Relaxed structures from a DFT study of interstitial H near the interface of SiO2 on the polar faces of Al0.25Ga0.75N

They can include metastable forms and reference structures, such as a clean host or a free molecule. Learned potentials proposed many of the starting structures, and made any amorphous part.

A periodic cell (Al20Ga59H7N75O73Si33, charge -1), relaxed in r2SCAN:
267
Lattice="11.4786 0 0 -0.4415 11.4701 0 0.8757 -0.6175 24.9292" pbc="T T T"
N 2.258 8.823 0.415
N 8.453 7.162 0.471
N 4.574 11.034 0.562
N 9.355 4.135 0.651
N 6.199 4.867 0.717
N 3.252 5.693 0.681
N 0.114 6.424 0.659
N 5.382 7.899 0.653
N 1.823 0.388 0.84
N 7.175 1.877 0.843
N 0.984 3.368 0.82
N 10.706 9.535 0.813
N 7.73 10.294 0.811
N 10.324 1.116 0.908
N 4.081 2.671 0.932
Ga 7.985 5.383 1.229
Ga 1.874 7.006 1.23
Ga 10.248 7.685 1.209
Ga 4.049 9.267 1.188
Ga 6.742 0.058 1.327
Ga 3.689 0.82 1.284
Ga 11.107 4.676 1.307
Al 4.973 6.143 1.348
Ga 7.17 8.486 1.285
Al 1.001 10.039 1.255
Al 0.543 1.631 1.44
Ga 8.96 2.371 1.382
Ga 2.734 3.951 1.399
Al 9.435 10.829 1.399
Ga 5.859 3.142 1.475
N 7.975 5.407 3.212
N 4.947 6.175 3.247
N 1.913 6.971 3.217
N 10.217 7.68 3.181
N 7.098 8.444 3.226
N 4.046 9.186 3.186
N 1.041 9.947 3.169
N 6.712 0.054 3.272
N 3.662 0.818 3.257
N 0.568 1.609 3.299
N 8.911 2.371 3.32
N 2.746 3.958 3.331
N 11.11 4.651 3.252
N 9.383 10.759 3.27
N 5.847 3.167 3.385
Al 5.36 7.944 3.836
Al 2.318 8.717 3.847
Ga 10.717 9.463 3.831
Ga 1.887 0.29 3.86
Ga 10.26 1.087 3.901
Ga 7.148 1.839 3.948
Ga 4.06 2.616 3.928
Ga 0.971 3.399 3.931
Ga 9.333 4.17 3.907
Al 6.26 4.933 3.902
Al 3.2 5.705 3.884
Ga 0.105 6.439 3.852
Ga 8.454 7.178 3.862
Ga 7.598 10.236 3.883
Ga 4.508 10.982 3.888
N 5.333 7.968 5.739
N 1.861 0.29 5.805
N 10.24 1.065 5.827
N 9.374 4.161 5.85
N 6.258 4.915 5.794
N 3.157 5.695 5.783
N 0.116 6.392 5.822
N 8.449 7.184 5.804
N 2.326 8.679 5.766
N 10.694 9.458 5.773
N 7.541 10.258 5.829
N 4.519 10.958 5.848
N 7.121 1.794 5.878
N 4.043 2.599 5.867
N 0.925 3.393 5.86
Al 11.11 4.638 6.448
Al 1.856 6.923 6.399
Ga 10.224 7.681 6.423
Ga 7.1 8.446 6.45
Al 4.059 9.2 6.409
Ga 0.978 9.968 6.418
Ga 9.348 10.734 6.411
Al 6.687 0.041 6.45
Ga 3.626 0.791 6.464
Ga 0.526 1.573 6.457
Ga 8.911 2.345 6.454
Ga 5.826 3.133 6.49
Ga 2.708 3.902 6.461
Ga 8.011 5.405 6.508
Ga 4.934 6.181 6.478
N 6.665 0.06 8.332
N 11.102 4.59 8.329
N 1.853 6.888 8.296
N 4.078 9.165 8.309
N 9.33 10.708 8.329
N 3.582 0.82 8.426
N 0.537 1.514 8.393
N 8.906 2.321 8.367
N 5.784 3.159 8.445
N 2.73 3.842 8.401
N 10.181 7.686 8.357
N 7.039 8.397 8.392
N 0.969 10.011 8.374
N 7.962 5.368 8.457
N 4.971 6.152 8.454
Ga 11.514 6.394 8.919
Ga 2.294 8.683 8.901
Ga 7.546 10.208 8.949
Al 1.838 0.294 8.969
Ga 10.201 1.013 9.012
Ga 7.145 1.844 9.036
Al 4.043 2.609 8.964
Ga 3.19 5.615 9.046
Ga 10.646 9.462 9.005
Ga 4.491 10.956 8.994
Ga 0.943 3.314 9.055
Ga 9.339 4.091 9.05
Al 6.248 4.885 9.136
Ga 8.417 7.175 9.086
Al 5.319 7.922 9.076
N 4.019 2.614 10.826
N 11.539 6.407 10.824
N 2.25 8.616 10.848
N 7.52 10.195 10.822
N 1.843 0.283 10.903
N 10.187 0.981 10.913
N 7.218 1.858 10.969
N 0.909 3.207 11.002
N 9.36 4.025 10.969
N 3.112 5.634 11.042
N 8.419 7.19 11.031
N 5.193 7.956 10.979
N 10.669 9.479 10.954
N 4.444 10.925 10.987
N 6.257 4.875 11.09
Al 1.77 6.871 11.212
Ga 3.638 0.839 11.303
Ga 0.978 9.949 11.363
Ga 6.711 0.057 11.504
Ga 11.129 4.601 11.543
Al 0.427 1.423 11.581
Ga 5.792 3.03 11.608
Ga 7.018 8.463 11.598
Ga 9.247 10.666 11.622
Al 8.99 2.269 11.655
Ga 2.666 3.794 11.703
Ga 8.108 5.358 11.703
Ga 10.223 7.684 11.691
Al 3.892 9.21 11.675
Ga 4.916 6.168 11.784
O 11.747 0.807 13.197
O 5.301 2.22 13.176
H 2.728 3.713 13.226
O 11.459 5.178 13.24
H 10.549 7.795 13.177
O 2.894 9.464 13.165
O 6.997 0.025 13.261
O 9.52 2.18 13.318
O 6.543 8.813 13.327
O 8.801 10.088 13.324
O 8.788 5.362 13.392
O 5.095 6.19 13.61
Si 7.256 10.172 13.877
Si 10.513 1.219 14.201
Si 10.182 5.381 14.202
H 9.786 0.127 14.813
Si 5.436 2.493 14.753
Si 3.184 9.416 14.78
O 6.574 3.661 14.931
O 4.181 10.649 15.009
Si 4.5 6.543 15.068
O 3.873 8.018 15.097
O 3.943 2.933 15.235
O 10.219 6.732 15.152
O 10.308 4.242 15.342
O 3.27 5.509 15.326
O 11.226 1.847 15.514
O 6.837 10.366 15.459
O 5.942 1.268 15.687
O 1.903 9.529 15.786
Si 5.899 -0.338 15.874
O 1.4 3.783 15.856
Si 2.983 4.038 15.911
O 8 5.66 16.032
Si 11.363 3.318 16.114
Si 7.375 4.155 16.237
O 5.451 6.539 16.415
Si 9.154 6.782 16.355
O 8.74 8.353 16.577
O 10.992 9.791 16.716
O 8.415 3.054 16.811
Si 1.048 9.471 17.162
O 6.274 4.303 17.43
Si 9.54 9.508 17.393
O 5.096 10.741 17.403
O 3.367 3.987 17.461
O 10.886 3.289 17.681
O 8.643 10.837 17.68
Si 5.88 5.825 17.818
O 9.732 6.322 17.809
O 1.127 8.025 17.948
Si 9.34 3.072 18.151
O 1.58 10.61 18.223
O 7.186 6.419 18.614
Si 3.378 4.782 18.837
Si 5.533 -0.285 18.946
O 9.174 1.682 18.95
O 4.655 5.788 18.877
O 9.941 9.003 18.892
Si 8.615 0.172 19.033
O 2.05 5.691 18.996
Si 8.691 5.891 18.983
O 4.607 1.043 19.14
O 8.824 4.278 19.125
O 7.038 0.173 19.282
Si 1.527 7.19 19.297
Si 1.806 -0.253 19.722
O 4.603 9.883 19.819
O 2.177 1.317 19.878
O 3.52 3.577 19.897
O 2.737 7.999 19.992
Si 3.659 1.978 20.079
Si 10.084 9.925 20.219
O 11.319 10.958 20.16
O 8.787 10.87 20.333
O 9.12 6.585 20.369
O 11.771 6.957 20.352
Si 3.399 9.275 20.726
O 2.292 10.455 20.814
Si 10.386 7.218 21.137
O 10.252 8.815 21.369
O 4.318 1.927 21.55
O 5.776 -0.248 22.08
O 3.682 8.764 22.262
Si 5.223 1.154 22.608
O 10.231 6.524 22.642
O 6.162 8.619 23.135
O 5.338 4.184 23.195
O 1.595 7.286 23.169
O 10.152 1.897 23.348
O 8.762 4.103 23.336
O 11.471 4.233 23.256
O 2.73 4.687 23.301
O 6.418 1.924 23.397
O 7.411 6.25 23.36
O 8.166 -0.569 23.545
O 1.514 0.873 23.469
O 4.666 6.596 23.494
O 8.729 8.329 23.507
Si 2.691 8.389 23.514
Ga 5.982 10.35 23.511
Ga 1.161 5.561 23.632
O 1.93 9.843 23.646
O 10.304 10.349 23.625
O 4.097 0.611 23.728
Ga 7.001 3.71 23.704
Si 8.969 6.749 23.656
Si 10.18 3.443 23.762
Si 4.18 5.062 23.805
Si 6.142 7.212 23.802
Ga 11.247 0.591 23.861
Si 2.669 -0.078 24.008
Si 8.826 9.848 23.973
H 8.008 1.232 24.747
H 1.888 2.733 24.723
H 11.531 9.01 24.722
H 5.058 2.102 24.85

A periodic cell (Al20Ga59H7N75O73Si33, charge -1), relaxed in r2SCAN:
267
Lattice="11.4786 0 0 -0.4415 11.4701 0 0.8757 -0.6175 24.9292" pbc="T T T"
N 2.286 8.829 0.426
N 8.48 7.167 0.47
N 4.611 11.053 0.561
N 9.392 4.145 0.657
N 6.23 4.882 0.725
N 3.287 5.705 0.695
N 0.15 6.432 0.68
N 5.409 7.922 0.66
N 7.212 1.895 0.848
N 1.025 3.381 0.827
N 10.739 9.549 0.825
N 7.769 10.32 0.823
N 1.863 0.403 0.853
N 10.362 1.124 0.908
N 4.123 2.685 0.934
Ga 8.021 5.394 1.238
Ga 1.911 7.017 1.249
Ga 10.281 7.697 1.216
Ga 4.083 9.29 1.197
Ga 6.776 0.076 1.336
Ga 3.732 0.836 1.292
Ga 11.144 4.685 1.32
Ga 7.206 8.507 1.288
Al 1.038 10.052 1.266
Al 0.581 1.645 1.444
Ga 9 2.382 1.391
Ga 2.777 3.962 1.411
Al 5.01 6.162 1.358
Al 9.473 10.844 1.417
Ga 5.899 3.159 1.488
N 8.026 5.425 3.221
N 1.969 6.989 3.232
N 10.268 7.697 3.188
N 7.152 8.465 3.231
N 4.102 9.208 3.195
N 1.097 9.963 3.177
N 6.765 0.072 3.281
N 3.721 0.838 3.261
N 0.618 1.628 3.301
N 8.965 2.388 3.329
N 2.802 3.977 3.341
N 11.162 4.666 3.261
N 5.002 6.197 3.257
N 9.437 10.777 3.285
N 5.901 3.189 3.397
Al 5.418 7.967 3.849
Ga 10.774 9.48 3.841
Ga 1.945 0.312 3.858
Ga 10.317 1.107 3.915
Ga 4.115 2.633 3.941
Ga 1.026 3.416 3.937
Ga 9.385 4.189 3.917
Al 6.314 4.955 3.916
Al 3.26 5.724 3.897
Ga 0.159 6.455 3.857
Ga 8.505 7.198 3.872
Al 2.38 8.737 3.86
Ga 7.652 10.255 3.897
Ga 4.564 11.002 3.904
Ga 7.202 1.856 3.958
N 1.939 0.32 5.794
N 10.315 1.089 5.84
N 6.325 4.944 5.81
N 3.236 5.719 5.796
N 0.188 6.41 5.822
N 8.515 7.209 5.815
N 5.412 7.995 5.755
N 2.411 8.702 5.778
N 10.773 9.479 5.78
N 7.613 10.281 5.844
N 7.187 1.814 5.887
N 4.112 2.62 5.878
N 0.995 3.415 5.862
N 9.439 4.186 5.859
N 4.592 10.981 5.864
Al 1.929 6.946 6.4
Ga 10.298 7.699 6.422
Al 4.146 9.225 6.438
Ga 1.066 10.004 6.412
Ga 9.425 10.754 6.422
Al 6.76 0.061 6.47
Ga 3.695 0.81 6.482
Ga 0.613 1.593 6.463
Ga 8.977 2.368 6.458
Ga 5.896 3.157 6.497
Ga 2.777 3.925 6.464
Al 11.181 4.657 6.453
Ga 8.081 5.433 6.524
Ga 5.012 6.219 6.503
Ga 7.175 8.473 6.478
N 11.183 4.606 8.335
N 1.935 6.912 8.292
N 10.272 7.7 8.349
N 4.197 9.194 8.347
N 9.436 10.727 8.34
N 6.754 0.078 8.354
N 3.671 0.846 8.441
N 0.65 1.536 8.394
N 8.975 2.344 8.368
N 5.864 3.189 8.449
N 2.807 3.873 8.4
N 7.138 8.433 8.427
N 1.097 10.06 8.351
N 8.041 5.402 8.477
N 5.066 6.209 8.495
Ga 0.119 6.41 8.917
Ga 2.39 8.716 8.877
Al 1.94 0.324 9.037
Ga 10.31 1.054 8.978
Ga 7.214 1.863 9.043
Al 4.118 2.635 8.958
Ga 9.417 4.112 9.047
Ga 3.28 5.643 9.032
Ga 10.799 9.477 8.968
Ga 7.651 10.24 8.98
Ga 4.575 11.001 9.034
Ga 1.025 3.33 9.071
Al 6.325 4.912 9.148
Ga 8.516 7.212 9.109
Al 5.44 7.974 9.158
N 4.087 2.669 10.801
N 0.167 6.411 10.829
N 2.389 8.621 10.795
N 10.303 1.055 10.86
N 10.895 9.462 10.867
N 7.665 10.246 10.861
N 1.956 0.327 10.994
N 7.261 1.865 10.983
N 0.987 3.23 11.025
N 9.431 4.039 10.964
N 3.216 5.671 11.019
N 4.537 10.976 11.037
N 6.32 4.894 11.107
N 8.541 7.224 11.055
Al 1.88 6.899 11.151
N 5.365 8.045 11.15
Ga 3.764 0.926 11.445
Ga 11.202 4.619 11.538
Ga 1.161 9.959 11.506
Ga 9.481 10.71 11.494
Ga 6.834 0.056 11.57
Al 9.036 2.273 11.607
Ga 5.836 3.036 11.607
Al 3.939 9.272 11.635
Al 0.497 1.441 11.653
Ga 2.747 3.841 11.674
Ga 8.174 5.38 11.67
Ga 10.369 7.729 11.671
Ga 4.992 6.194 11.808
Ga 7.255 8.564 11.76
H 9.588 10.294 12.937
O 2.574 9.635 13.05
O 5.143 2.057 13.095
H 2.804 3.799 13.196
H 10.648 7.865 13.174
O 7.024 -0.022 13.342
O 11.623 0.836 13.267
O 9.305 2.02 13.301
O 11.398 5.168 13.258
O 8.704 5.29 13.392
O 7.509 8.98 13.535
O 5.008 6.106 13.647
Si 10.24 1.008 14.163
Si 10.099 5.307 14.192
Si 7.46 10.446 14.249
O 9.322 -0.282 14.661
Si 5.254 2.398 14.682
O 3.503 7.904 14.738
Si 2.923 9.396 14.663
O 6.415 3.553 14.799
O 4.06 10.506 14.845
Si 4.228 6.479 15.006
O 3.775 2.871 15.158
O 10.104 6.646 15.153
O 10.174 4.111 15.268
O 3.032 5.403 15.291
O 10.781 1.607 15.576
O 6.585 10.336 15.637
O 5.682 1.19 15.665
O 1.202 3.456 15.742
Si 2.749 3.906 15.849
O 1.778 9.539 15.791
O 7.775 5.673 15.917
Si 5.173 11.061 15.879
Si 11.13 3.1 16.056
Si 7.164 4.158 16.102
Si 8.965 6.757 16.279
O 5.121 6.637 16.387
O 8.609 8.342 16.494
O 8.186 3.084 16.744
O 10.878 9.751 16.664
O 5.992 4.33 17.22
Si 0.914 9.456 17.165
Si 9.415 9.49 17.317
O 3.076 3.883 17.416
O 4.616 10.686 17.35
O 10.666 3.197 17.63
O 8.547 10.831 17.593
Si 5.628 5.825 17.722
O 9.49 6.28 17.745
O 1.023 8.001 17.922
Si 9.105 3.048 18.087
O 1.409 10.594 18.242
O 6.947 6.371 18.535
Si 3.151 4.696 18.783
O 4.426 5.703 18.795
O 9.794 8.986 18.825
Si 5.283 -0.351 18.886
Si 8.416 0.123 18.918
O 8.88 1.663 18.878
Si 8.46 5.86 18.925
O 1.835 5.622 18.961
O 6.831 0.022 19.054
O 8.6 4.248 19.073
O 4.445 1.015 19.151
Si 1.372 7.139 19.27
Si 1.63 -0.314 19.763
O 4.409 9.842 19.81
O 3.326 3.518 19.87
O 2.046 1.236 19.989
O 2.606 7.887 19.994
Si 3.519 1.936 20.119
Si 9.881 9.909 20.159
O 8.575 10.846 20.238
O 11.124 10.938 20.159
O 8.921 6.558 20.302
O 11.586 6.967 20.289
Si 3.237 9.185 20.716
O 2.079 10.315 20.824
Si 10.192 7.199 21.064
O 10.01 8.793 21.307
O 4.272 1.933 21.549
O 5.788 -0.226 22.053
O 3.627 8.715 22.233
Si 5.221 1.17 22.587
O 10.122 6.507 22.565
O 6.134 8.639 23.132
O 5.353 4.204 23.198
O 1.564 7.301 23.208
O 10.196 1.911 23.35
O 11.468 4.277 23.252
O 2.748 4.693 23.319
O 6.419 1.943 23.369
O 8.774 4.101 23.351
O 7.393 6.256 23.37
O 8.193 -0.56 23.541
O 1.544 0.875 23.477
O 4.664 6.614 23.513
Si 2.689 8.381 23.535
Ga 6.004 10.38 23.493
O 8.709 8.333 23.555
O 10.327 10.347 23.605
O 4.126 0.614 23.729
Ga 7.013 3.721 23.711
Ga 1.184 5.566 23.656
Si 8.949 6.749 23.662
O 1.962 9.85 23.672
Si 10.201 3.456 23.77
Si 4.198 5.075 23.822
Si 6.14 7.237 23.811
Ga 11.275 0.59 23.861
Si 2.7 -0.07 24.025
Si 8.851 9.86 23.983
H 1.932 2.75 24.731
H 11.563 9.025 24.733
H 8.048 1.249 24.752
H 5.104 2.113 24.851

A periodic cell (Al20Ga59H7N75O73Si33, net moment 1 μB), relaxed in r2SCAN:
267
Lattice="11.4786 0 0 -0.4415 11.4701 0 0.8757 -0.6175 24.9292" pbc="T T T"
N 2.305 8.839 0.449
N 8.507 7.169 0.489
N 4.64 11.062 0.577
N 9.42 4.153 0.676
N 6.253 4.893 0.738
N 3.307 5.715 0.717
N 0.174 6.443 0.705
N 5.432 7.936 0.682
N 1.05 3.393 0.84
N 10.769 9.566 0.843
N 7.804 10.33 0.838
N 1.896 0.417 0.858
N 10.393 1.131 0.921
N 7.242 1.904 0.855
N 4.15 2.695 0.936
Ga 10.309 7.713 1.231
Ga 4.107 9.303 1.216
Ga 6.809 0.087 1.345
Ga 3.762 0.849 1.302
Ga 11.171 4.697 1.339
Ga 8.046 5.401 1.251
Ga 1.934 7.03 1.271
Ga 7.236 8.52 1.3
Al 1.065 10.071 1.289
Ga 9.032 2.39 1.4
Ga 2.803 3.971 1.422
Al 5.034 6.175 1.372
Al 9.503 10.857 1.438
Al 0.612 1.658 1.455
Ga 5.926 3.169 1.491
N 8.061 5.457 3.235
N 10.302 7.731 3.207
N 7.184 8.495 3.246
N 4.128 9.238 3.213
N 1.126 9.995 3.2
N 6.798 0.098 3.293
N 3.751 0.865 3.273
N 0.653 1.654 3.317
N 9.001 2.412 3.341
N 11.199 4.697 3.281
N 5.03 6.228 3.271
N 1.997 7.023 3.252
N 9.47 10.805 3.308
N 5.934 3.214 3.401
N 2.833 4.005 3.352
Ga 1.978 0.341 3.879
Ga 10.353 1.133 3.929
Ga 4.147 2.663 3.94
Ga 1.061 3.444 3.949
Ga 9.421 4.218 3.917
Al 6.345 4.985 3.912
Al 3.286 5.755 3.904
Ga 0.189 6.491 3.872
Ga 8.541 7.235 3.882
Al 5.449 8.002 3.855
Al 2.407 8.771 3.88
Ga 10.808 9.512 3.864
Ga 7.686 10.285 3.911
Ga 4.597 11.035 3.914
Ga 7.236 1.884 3.96
N 1.976 0.359 5.822
N 6.36 4.992 5.804
N 3.26 5.766 5.804
N 0.22 6.467 5.845
N 8.561 7.271 5.833
N 5.448 8.051 5.763
N 2.437 8.754 5.805
N 10.811 9.531 5.81
N 10.357 1.128 5.861
N 7.225 1.856 5.893
N 4.148 2.665 5.875
N 1.036 3.459 5.88
N 9.484 4.229 5.86
N 7.656 10.328 5.866
N 4.628 11.03 5.877
Ga 9.016 2.414 6.446
Al 1.961 6.998 6.419
Al 4.175 9.277 6.444
Ga 9.465 10.798 6.447
Al 6.796 0.105 6.476
Ga 3.736 0.865 6.491
Ga 0.655 1.639 6.476
Ga 5.928 3.204 6.481
Ga 2.824 3.967 6.47
Al 11.225 4.712 6.451
Ga 8.123 5.485 6.49
Ga 5.039 6.271 6.476
Ga 10.342 7.76 6.454
Ga 7.209 8.526 6.487
Ga 1.094 10.052 6.455
N 11.237 4.686 8.337
N 1.97 6.979 8.322
N 6.796 0.128 8.366
N 3.718 0.919 8.445
N 0.696 1.598 8.418
N 9.021 2.406 8.362
N 5.909 3.258 8.43
N 2.869 3.925 8.413
N 8.097 5.479 8.432
N 10.329 7.793 8.402
N 4.217 9.258 8.354
N 1.113 10.121 8.419
N 9.479 10.789 8.385
N 5.09 6.284 8.454
N 7.176 8.506 8.454
Ga 0.164 6.481 8.945
Ga 2.424 8.782 8.909
Ga 10.354 1.128 8.967
Ga 7.245 1.932 9.008
Al 4.185 2.694 9.005
Ga 1.083 3.407 9.047
Ga 9.46 4.188 8.995
Ga 3.322 5.703 9.024
Ga 7.691 10.312 8.996
Ga 4.599 11.069 9.036
Al 2.007 0.395 9.064
Al 6.368 5.005 9.063
Ga 8.564 7.272 9.091
Al 5.46 8.033 9.132
Ga 10.826 9.561 9.067
N 2.405 8.709 10.846
N 10.35 1.147 10.873
N 7.303 1.934 10.943
N 4.199 2.735 10.86
N 9.476 4.13 10.906
N 0.209 6.504 10.877
N 7.726 10.325 10.919
N 2.033 0.413 11.005
N 1.053 3.328 10.999
N 6.384 5.074 10.96
N 3.257 5.737 11.014
N 8.603 7.293 11.039
N 4.574 11.037 11.004
N 5.383 8.108 11.129
N 10.874 9.602 11.069
Al 1.934 6.973 11.175
Ga 6.817 0.152 11.518
Al 9.054 2.393 11.533
Ga 11.242 4.684 11.506
Ga 9.473 10.855 11.501
Ga 3.841 1 11.615
Al 0.597 1.555 11.573
Ga 5.961 3.237 11.6
Ga 8.195 5.453 11.587
Al 3.99 9.362 11.634
Ga 1.224 10.077 11.573
Ga 2.83 3.898 11.668
Ga 10.392 7.772 11.739
Ga 7.255 8.571 11.667
Ga 5.031 6.246 11.76
O 2.676 9.772 13.106
O 11.726 0.973 13.192
O 9.317 2.142 13.233
H 2.831 3.815 13.195
O 6.976 0.029 13.307
O 4.569 1.42 13.293
O 11.277 5.11 13.264
O 8.552 5.184 13.347
H 10.595 7.877 13.256
O 7.49 8.957 13.447
O 5.02 6.003 13.605
H 6.408 3.503 13.789
O 9.097 11.043 13.757
Si 10.296 1.085 13.946
Si 7.5 10.451 14.033
Si 9.951 5.199 14.149
O 3.245 7.661 14.517
Si 4.88 1.965 14.738
Si 2.991 9.247 14.653
O 6.21 3.236 14.76
Si 4.124 6.343 14.901
O 4.401 9.97 14.93
O 9.954 6.532 15.113
O 9.988 3.992 15.223
O 2.995 5.206 15.204
O 3.585 2.653 15.352
O 10.581 1.467 15.493
O 1.02 3.33 15.626
O 6.918 10.475 15.564
O 5.522 0.93 15.774
Si 2.555 3.79 15.846
O 1.891 9.472 15.823
O 7.641 5.53 15.863
Si 5.365 10.805 15.918
Si 10.96 2.979 15.988
Si 7.023 4.033 16.086
O 4.992 6.604 16.293
Si 8.85 6.635 16.262
O 8.575 8.231 16.536
O 10.914 9.565 16.643
O 8.005 2.951 16.745
O 5.766 4.249 17.069
Si 0.966 9.317 17.166
Si 9.457 9.346 17.346
O 2.728 3.877 17.42
O 4.904 10.372 17.395
O 10.524 3.088 17.557
Si 5.492 5.767 17.619
O 8.625 10.719 17.614
O 9.375 6.11 17.703
O 1.078 7.858 17.921
Si 8.984 2.945 18.071
O 1.43 10.463 18.24
O 6.838 6.235 18.444
O 4.3 5.653 18.686
Si 3.063 4.603 18.791
Si 8.467 0.007 18.941
O 8.841 1.565 18.859
Si 8.347 5.751 18.906
O 9.852 8.877 18.85
Si 4.936 10.916 18.921
O 6.897 -0.117 19.147
O 4.475 0.792 19.082
O 8.464 4.135 19.055
O 1.784 5.506 19.17
Si 1.344 7.05 19.334
O 3.461 3.374 19.744
Si 1.693 -0.407 19.755
O 4.481 9.652 19.84
O 2.093 1.155 19.911
Si 3.597 1.793 20.037
O 2.551 7.824 20.068
Si 9.94 9.816 20.184
O 11.206 10.807 20.192
O 8.834 6.479 20.255
O 11.5 6.908 20.269
O 8.665 10.786 20.256
Si 3.27 9.093 20.76
O 2.188 10.295 20.824
Si 10.109 7.11 21.048
O 9.958 8.699 21.328
O 4.35 1.842 21.46
O 5.811 -0.279 22.069
O 3.651 8.652 22.276
O 10.059 6.429 22.54
Si 5.264 1.137 22.571
O 6.169 8.627 23.141
O 5.353 4.167 23.229
O 1.548 7.315 23.249
O 6.46 1.925 23.337
O 11.484 4.287 23.27
O 2.765 4.702 23.334
O 10.226 1.912 23.368
O 8.788 4.084 23.374
O 7.401 6.242 23.401
O 1.568 0.881 23.483
O 4.694 6.599 23.535
Ga 6.039 10.364 23.52
O 8.225 -0.57 23.552
O 8.746 8.32 23.588
Si 2.692 8.378 23.574
O 10.359 10.343 23.598
O 4.148 0.64 23.716
Ga 7.027 3.705 23.72
Ga 1.203 5.569 23.683
Si 8.954 6.732 23.687
O 1.998 9.863 23.672
Si 10.223 3.456 23.788
Si 4.216 5.068 23.846
Si 6.158 7.234 23.837
Ga 11.303 0.586 23.872
Si 2.731 -0.056 24.027
Si 8.888 9.854 23.994
H 1.954 2.764 24.744
H 8.084 1.257 24.758
H 11.591 9.044 24.752
H 5.113 2.12 24.851
